Computed values

NaZr₃Te₆ (No. 164) by Ziman's formula (on r²SCAN's electron-phonon coupling, with PBEsol's spin-orbit correction) -> r2SCAN phonon-limited temperature coefficient of resistivity α at 300 K with any correction for spin-orbit coupling 0.342 % per K
Hf₂NbC₃ (No. 71), spin-orbit: if heavy by Ziman's formula (on r²SCAN's electron-phonon coupling, with PBEsol's spin-orbit correction) -> r2SCAN phonon-limited temperature coefficient of resistivity α at 300 K with any correction for spin-orbit coupling 0.452 % per K
HfSb (No. 198) by Ziman's formula (on r²SCAN's electron-phonon coupling, with PBEsol's spin-orbit correction) -> r2SCAN phonon-limited temperature coefficient of resistivity α at 300 K with any correction for spin-orbit coupling 0.352 % per K
ordered Hf₀.₈Ti₀.₂N (No. 166) by Ziman's formula (on r²SCAN's electron-phonon coupling, with PBEsol's spin-orbit correction) -> r2SCAN phonon-limited temperature coefficient of resistivity α at 300 K with any correction for spin-orbit coupling 0.405 % per K
LaSnBi (No. 63) by Ziman's formula (on r²SCAN's electron-phonon coupling, with PBEsol's spin-orbit correction) -> r2SCAN phonon-limited temperature coefficient of resistivity α at 300 K with any correction for spin-orbit coupling 0.343 % per K
Sc3IrAl3Ge2 (P-62m), spin-orbit: if heavy by Ziman's formula (on r²SCAN's electron-phonon coupling, with PBEsol's spin-orbit correction) -> r2SCAN phonon-limited temperature coefficient of resistivity α at 300 K with any correction for spin-orbit coupling 0.380 % per K
La3BiO (Pm-3m) by Ziman's formula (on r²SCAN's electron-phonon coupling, with PBEsol's spin-orbit correction) -> r2SCAN phonon-limited temperature coefficient of resistivity α at 300 K with any correction for spin-orbit coupling 0.347 % per K
Nb2PtTe6 (C2/m), spin-orbit: if heavy by Ziman's formula (on r²SCAN's electron-phonon coupling, with PBEsol's spin-orbit correction) -> r2SCAN phonon-limited temperature coefficient of resistivity α at 300 K with any correction for spin-orbit coupling 0.352 % per K
Zr2SiSb3 (P-4m2) by Ziman's formula (on r²SCAN's electron-phonon coupling, with PBEsol's spin-orbit correction) -> r2SCAN phonon-limited temperature coefficient of resistivity α at 300 K with any correction for spin-orbit coupling 0.364 % per K
hR24-WB₃ by Ziman's formula (on r²SCAN's electron-phonon coupling, with PBEsol's spin-orbit correction) -> r2SCAN phonon-limited temperature coefficient of resistivity α at 300 K with any correction for spin-orbit coupling 0.510 % per K
In₄SbTe₃ (No. 139) by Ziman's formula (on r²SCAN's electron-phonon coupling, with PBEsol's spin-orbit correction) -> r2SCAN phonon-limited temperature coefficient of resistivity α at 300 K with any correction for spin-orbit coupling 0.342 % per K
ZrPdSb (No. 62) by Ziman's formula (on r²SCAN's electron-phonon coupling, with PBEsol's spin-orbit correction) -> r2SCAN phonon-limited temperature coefficient of resistivity α at 300 K with any correction for spin-orbit coupling 0.347 % per K
Os₂NbGa (No. 225) by Ziman's formula (on r²SCAN's electron-phonon coupling, with PBEsol's spin-orbit correction) -> r2SCAN phonon-limited temperature coefficient of resistivity α at 300 K with any correction for spin-orbit coupling 0.367 % per K
HfZr₂N (No. 36) by Ziman's formula (on r²SCAN's electron-phonon coupling, with PBEsol's spin-orbit correction) -> r2SCAN phonon-limited temperature coefficient of resistivity α at 300 K with any correction for spin-orbit coupling 0.386 % per K
TiW₇ (No. 229) by Ziman's formula (on r²SCAN's electron-phonon coupling, with PBEsol's spin-orbit correction) -> r2SCAN phonon-limited temperature coefficient of resistivity α at 300 K with any correction for spin-orbit coupling 0.375 % per K
ScMg₂Sn (No. 123) by Ziman's formula (on r²SCAN's electron-phonon coupling, with PBEsol's spin-orbit correction) -> r2SCAN phonon-limited temperature coefficient of resistivity α at 300 K with any correction for spin-orbit coupling 0.370 % per K
Sc5Sb4S (I4/mmm) by Ziman's formula (on r²SCAN's electron-phonon coupling, with PBEsol's spin-orbit correction) -> r2SCAN phonon-limited temperature coefficient of resistivity α at 300 K with any correction for spin-orbit coupling 0.344 % per K
Na₅Sn₂ (No. 166) by Ziman's formula (on r²SCAN's electron-phonon coupling, with PBEsol's spin-orbit correction) -> r2SCAN phonon-limited temperature coefficient of resistivity α at 300 K with any correction for spin-orbit coupling 0.343 % per K
Sc₂SbS (No. 62) by Ziman's formula (on r²SCAN's electron-phonon coupling, with PBEsol's spin-orbit correction) -> r2SCAN phonon-limited temperature coefficient of resistivity α at 300 K with any correction for spin-orbit coupling 0.382 % per K
YPtGe (Pnma) by Ziman's formula (on r²SCAN's electron-phonon coupling, with PBEsol's spin-orbit correction) -> r2SCAN phonon-limited temperature coefficient of resistivity α at 300 K with any correction for spin-orbit coupling 0.350 % per K
ScHf3N4 (Pm-3m) by Ziman's formula (on r²SCAN's electron-phonon coupling, with PBEsol's spin-orbit correction) -> r2SCAN phonon-limited temperature coefficient of resistivity α at 300 K with any correction for spin-orbit coupling 0.430 % per K
ordered Hf₀.₂₅Ti₀.₇₅N (No. 65) by Ziman's formula (on r²SCAN's electron-phonon coupling, with PBEsol's spin-orbit correction) -> r2SCAN phonon-limited temperature coefficient of resistivity α at 300 K with any correction for spin-orbit coupling 0.417 % per K
TiWB₃ (No. 63), spin-orbit: if heavy by Ziman's formula (on r²SCAN's electron-phonon coupling, with PBEsol's spin-orbit correction) -> r2SCAN phonon-limited temperature coefficient of resistivity α at 300 K with any correction for spin-orbit coupling 0.453 % per K
LiHfPd (No. 129) by Ziman's formula (on r²SCAN's electron-phonon coupling, with PBEsol's spin-orbit correction) -> r2SCAN phonon-limited temperature coefficient of resistivity α at 300 K with any correction for spin-orbit coupling 0.362 % per K
RaNb₇O₉ (No. 123) by Ziman's formula (on r²SCAN's electron-phonon coupling, with PBEsol's spin-orbit correction) -> r2SCAN phonon-limited temperature coefficient of resistivity α at 300 K with any correction for spin-orbit coupling 0.412 % per K
Zr2Be2Hg (Cmmm), spin-orbit: if heavy by Ziman's formula (on r²SCAN's electron-phonon coupling, with PBEsol's spin-orbit correction) -> r2SCAN phonon-limited temperature coefficient of resistivity α at 300 K with any correction for spin-orbit coupling 0.383 % per K
CaAg2Au4 (I4/mmm) by Ziman's formula (on r²SCAN's electron-phonon coupling, with PBEsol's spin-orbit correction) -> r2SCAN phonon-limited temperature coefficient of resistivity α at 300 K with any correction for spin-orbit coupling 0.342 % per K
ThScSn (P63/mmc) by Ziman's formula (on r²SCAN's electron-phonon coupling, with PBEsol's spin-orbit correction) -> r2SCAN phonon-limited temperature coefficient of resistivity α at 300 K with any correction for spin-orbit coupling 0.349 % per K
Hf₆CN₂ (No. 162) by Ziman's formula (on r²SCAN's electron-phonon coupling, with PBEsol's spin-orbit correction) -> r2SCAN phonon-limited temperature coefficient of resistivity α at 300 K with any correction for spin-orbit coupling 0.387 % per K
HfSiS (No. 129) by Ziman's formula (on r²SCAN's electron-phonon coupling, with PBEsol's spin-orbit correction) -> r2SCAN phonon-limited temperature coefficient of resistivity α at 300 K with any correction for spin-orbit coupling 0.413 % per K
LaPt5 (P6/mmm) by Ziman's formula (on r²SCAN's electron-phonon coupling, with PBEsol's spin-orbit correction) -> r2SCAN phonon-limited temperature coefficient of resistivity α at 300 K with any correction for spin-orbit coupling 0.345 % per K
Hf₂ZrGaN (No. 63) by Ziman's formula (on r²SCAN's electron-phonon coupling, with PBEsol's spin-orbit correction) -> r2SCAN phonon-limited temperature coefficient of resistivity α at 300 K with any correction for spin-orbit coupling 0.377 % per K